compound & symmetry & functional & result \\
\hline
C$_{12}$H$_{16}$Cu$_3$N$_{16}$O$_2$ & C2/m, No. 12 & r²SCAN+rVV10 & N 2p electron count per atom (filled states) 3.0; centre of gravity of the occupied N 2p states with respect to the top of the valence band -5.40 eV; H 1s electron count per atom (filled states) 0.7; centre of gravity of the occupied H 1s states with respect to the top of the valence band -6.21 eV \\
Sc3Pd12Cu & P4/mmm & r2SCAN & 400–700 nm absorption cross section per volume of a sphere in water in the small-particle limit 11 μm²/μm³; 700–1350 nm absorption cross section per volume of a sphere in water in the small-particle limit 6.6 μm²/μm³ \\
SrAg$_5$Te$_4$ & Immm, No. 71 & r²SCAN+rVV10 & maximum ρλ over the transport axes 66.3 ×10⁻¹⁶ Ω m² \\
C10H12CuN4O4 & P21/c & r²SCAN+rVV10 & first-neighbor distance r(N–H) 1.02 Å; first-neighbor distance r(C–H) 1.08 Å; first-neighbor distance r(C–O) 1.24 Å; first-neighbor distance r(C–N) 1.34 Å; first-neighbor distance r(Cu–N) 1.95 Å \\